Calculated properties

* Ru(acac)2(CO)2 adsorbed on Ru(0001) precovered with 7.5 O per nm², 1.59 nm² cell, acac: acetylacetonate: rev-vdW-DF2 Bader charge on the adsorbate (net) -0.52 e, Δφ on adsorption -1.52 eV, upper end of the adsorbate's harmonic vibrational spectrum 3116 cm-1
* amorphous In-Zn oxide (In:Zn = 1:1), O atom (bonded to 3 In and 1 Zn; 2.90 Å from the defect) at interstitial H (charge +1; as a hydroxyl; nearest metals Zn at 2.5 Å, Zn at 2.5 Å, Zn at 2.5 Å, In at 2.7 Å and In at 2.8 Å): HSE06 on r²SCAN geometries (remark: such values missed their lab check; a learned potential made the glass; includes a lasting rearrangement of the glass) ¹⁷O C_Q -3.21 MHz
* adsorbate-free Rh(111) surface, ordered monolayer of the alcohol C12H26O (R-OH → RO* + ½ H2, R = dodecyl), 4.6 molecules per square nanometre, with 2 in the computational cell: BEEF-vdW on rev-vdW-DF2 geometries (remark: this kind of calculation missed its lab check; such changes were mostly too negative) Φ_coated − Φ_uncoated -1.64 eV
* cubic OsAl (space group Pm3̄m, no. 221), freestanding 0.99-nm-diameter nanowire oriented along the [110] direction, 24-atom Al₁₂Os₁₂ repeat unit: PBEsol + non-self-consistent spin-orbit coupling on rescaled r²SCAN geometries (remark: partly reconstructed from the ideal cut) N(EF) 0.263 states/(eV atom)
* cubic BAs (space group F-43m), interstitial Co, charge +1, 2 unpaired electrons: r2SCAN isotropic on-site force constant of Co 9.0 eV/Å²
* a-In–Ga–Zn–O with cation ratio In:Ga:Zn = 2:3:1, Zn atom (bonded to 4 O; 3.82 Å from the defect) at an O vacancy (charge +2; the missing O was bonded to 2 In and 2 Ga; nearest metals Ga at 2.4 Å, In at 2.5 Å, Ga at 2.6 Å, In at 2.9 Å and In at 3.6 Å): r2SCAN (remark: such values missed their lab check; a learned potential made the glass) ⁶⁷Zn quadrupole coupling C_Q (eQV_zz/h) 13.7 MHz, electric field gradient asymmetry parameter 0.84
* rocksalt CaO with 2 Ca replaced by Ba in a supercell of 16 formula units, single quasirandom configuration, fully relaxed at zero pressure: r²SCAN+rVV10 (remark: not checked against measurements) energy relative to 0.875 rock-salt CaO + 0.125 rock-salt BaO 121.6 meV per formula unit
* shorted capacitor of polar (Pca21) Hf0.5Zr0.5O2 (001) on Ti-ended TiN(111) and under W(110), 8 cation planes thick, ordered alloy, rock-salt TiN and bcc W strained to fit the film, abrupt single-domain model, polarization counted from cubic fluorite, polarized away from the top interface: PBEsol on r²SCAN+rVV10 geometries (remark: not checked against measurements; the film became distorted at an interface) E⊥ in the film (normal to the film plane, negative if opposing P) -5.0 MV/cm
* non-polar orthorhombic HfO₂ (space group Pbcn) co-doped with 6.25 cat.% Al and 6.25 cat.% Nb, 0% biaxial strain relative to the polar phase's (001) plane, lowest-energy orientation for this phase, one Hf₂₈Al₂Nb₂O₆₄ SQS cell: r2SCAN (remark: not checked against measurements) energy relative to the polar orthorhombic Pca2_1 film 21.8 meV per formula unit
* aqueous conversion of [Cd(C3H2O4)2(H2O)3]²⁻ (octahedral, singlet, ligand bound by 3 carboxyl O) to [Cd(C3H2O4)2(H2O)]²⁻ (square pyramidal, singlet, ligand bound by 4 carboxyl O), balanced by liquid water; ligand, in any protonation state: malonate: LC-ωPBE-D3(BJ)/SMD//B3LYP-D4 with no outer waters (remark: not checked against measurements) standard Gibbs free energy change at 25 °C -5.0 kJ mol⁻¹
* RuO₄ adsorbed on the Al/Ru termination of RuAl(110): rev-vdW-DF2 shortest bond from adsorbate Ru to surface Ru 2.44 Å, shortest Ru–Al bond length between adsorbate and surface 2.81 Å, shortest O–Al bond length between adsorbate and surface 1.90 Å, shortest O–Ru bond length between adsorbate and surface 2.26 Å, intramolecular Ru–O bond length of the adsorbed species 2.15 Å
* glassy Hf₂Si₂O₅N₂, reaction Si-N + HBr → Si-Br + H-N of one molecule with one Si-N bond, at one 1.78 Å bond picked for a low product and as typical, with the attacked Si bonded to 3 O and 1 N, and the leaving N to 3 Si at angles of 116° and 120° to the bond, in the product: r²SCAN+rVV10 (remark: a learned potential made the glass; the molecule falls apart with next to no barrier) q_Bader(attacked Si) 3.14 e, Bader charge on the leaving N atom -2.02 e, net Bader charge on the reacting molecule's Br -0.70 e, Bader charge on the transferred H atom 0.49 e
* amorphous Ga-Zn oxide (Ga:Zn = 2:1), Ga atom (bonded to 4 O at 1.80 to 1.89 Å) (the higher in coupling of 2 such), defect-free, quenched sample 3: HSE06 on r²SCAN geometries (remark: such values missed their lab check; a learned potential made the glass) ⁷¹Ga C_Q -16.5 MHz
* aluminum nitride (AlN), vacancy-Be pair (V_N–Be_Al), charge +1, spin 1/2, about Cs symmetry, nucleus: N with 4 Al at 1.85 to 1.91 Å, 1.85 Å from the atom with the most spin, mean of 2 alike: DD-PBE0 on HSE06 geometries ¹⁴N isotropic hyperfine coupling constant 5.64 MHz, ¹⁴N dipolar HFCC A_dip (A∥ = A_iso + 2A_dip) 1.47 MHz, ¹⁴N nuclear quadrupole coupling constant 0.49 MHz, net unpaired spin inside the atomic Voronoi polyhedron 0.027 electrons
* perovskite SrZrO₃ with 2 Ta substituting for Zr and 1 Sr vacancy per 8 formula units, stress-free P1 cell, most stable ordering found, pseudocubic frame with a ≤ b ≤ c: r²SCAN+rVV10 (remark: this method missed its lab check; the cell is polar, so this may be a frozen ferroelectric's response) soft TO mode frequency for E ∥ a 209 cm-1, frequency of the soft mode polarized along b 219 cm-1, frequency of the soft mode polarized along c 212 cm-1, soft-mode fraction of the ionic dielectric constant along a 0.18, Δε_soft/ε_ion along b 0.12, soft-mode fraction of the ionic dielectric constant along c 0.10
* reaction Cu(Me-amd)* → Cu* + Me-amd* on Al-terminated θ-CuAl2(001) precovered with 16.4 H per nm², 1.46 nm² cell, Me-amd: N,N'-dimethylacetamidinate: harmonic transition-state theory on rev-vdW-DF2 (remark: this method missed its lab check on clean surfaces' barriers; the surface itself rearranges; the layer rearranges into a higher form than its reference, and a lower one may exist; an adsorbed state may be short-lived; it may split as it lands; the saddle has no imaginary mode on a rigid slab; the search may have missed a lower arrangement of the layer; may include a further rebuilding of the surface; may be too fast, as any rise to the separated fragments isn't counted) log10 of the forward rate constant in s⁻¹ at 200 °C 9.7, log10 of the forward rate constant in s⁻¹ at 300 °C 10.3, log10 of the forward rate constant in s⁻¹ at 400 °C 10.7
* trigonal tellurium (space group P3₁21, no. 152), Mg in an interstitial position (Mgᵢ): HSE06 (remark: an unsure finite-size correction; a lower state may be missing; spin-orbit coupling matters here, and is left out; this method missed its lab check) (2+/0) charge transition level below the CBM 0.04 eV
* amorphous In-Ga-Zn oxide (In:Ga:Zn = 4:2:3), Zn atom (bonded to 4 O; 3.64 Å from the defect) at an O vacancy (charge 0; the missing O was bonded to 1 In, 1 Ga and 1 Zn; nearest metals Ga at 1.7 Å, Zn at 1.9 Å, In at 2.4 Å, Zn at 3.0 Å and Zn at 3.5 Å): LAK on r²SCAN geometries (remark: such values missed their lab check; a learned potential made the glass) ⁶⁷Zn quadrupole coupling C_Q (eQV_zz/h) 27.1 MHz
* α-cristobalite SiO2(101) with 4.9 single silanols per nm², reaction O-WCl4* + H2O2 → O-WCl3(OOH)* + HCl (co-reactant's ligand exchange; following O-H* + WCl5 → O-WCl4* + HCl; the grafted W is bonded to one O and one OH of the surface), 1.63 nm² cell: RPBE//r²SCAN+rVV10 (remark: not checked against measurements) E_ads before reaction (negative = bound) -0.76 eV, net reaction energy including product desorption, from separated reactants to separated products -0.40 eV, overall reaction energy at the best site found, separated reactants to separated products -0.14 eV, E_rxn with the gaseous product still adsorbed, relative to the separated reactants -0.47 eV, desorption energy of the volatile product 0.07 eV
* antipolar orthorhombic (Pbca) HfO2 with Al on 12.5% of the cation sites and Mo on 6.25% of the cation sites, stress-free, one quasi-random Hf26Al4Mo2O64 cell: HSE06 on r²SCAN+rVV10 geometries (remark: not checked against measurements) calculated energy gap (counting any defect levels) 3.09 eV
* shorted wurtzite-Al₀.₆₇Sc₀.₃₃N (0001) capacitor with Mo(110) as the lower and W(110) as the upper electrode, 8 cation planes thick, ordered alloy with zigzag chains of the rarer cation, bcc Mo and bcc W strained to fit the film, abrupt single-domain model: TASK on r²SCAN+rVV10 geometries (remark: not checked against measurements; such voltages were far off in lab checks, mostly with the wrong sign) V_built-in (top-electrode minus bottom-electrode electron barrier, zero electric displacement) -0.01 V
* bare Pt(111), C atom (in C2H5; bonded to 2 H and C, and to Pt of the surface; one of 2 alike) of reacted AlEt3 (split into C2H5Al (on Pt) and 2 × C2H5 (on Pt)), coverage 0.94 per nm²: RPBE ΔSCF on r²SCAN+rVV10 geometries (remark: its lab check passed, but had no case like this; other products may be lower) C 1s core-level binding energy (CLBE, Fermi-level reference, aligned to one measured peak) 283.31 eV
* P-segregated Ir(111)/TiN(001) coincidence interface, most stable site, solute coverage 1 atom per 1.02 nm², 16:11 coincidence cell, 4.3° rotation, TiN strained 3.6% and 0.3%: r2SCAN (remark: an idealized interface, with no sites tried inside the TiN) minimum P-Ir distance from the solute 2.36 Å, minimum P-Ti distance from the solute 2.96 Å, minimum P-N distance from the solute 3.08 Å, Bader charge of solute P 0.10 e, V_Voronoi of the P solute 13.7 Å^3
* amorphous In-Ga-Zn oxide (In:Ga:Zn = 1:3:6), O atom (bonded to 2 Ga and 1 Zn at 1.79 to 1.95 Å), defect-free, quenched sample 8: r2SCAN (remark: such values missed their lab check; a learned potential made the glass) ¹⁷O C_Q 3.94 MHz, electric field gradient asymmetry parameter 0.69